Calculated properties

When WNbVCrC3 in Pm is calculated with HSE06, the calculated electronic band gap is 0.00 eV.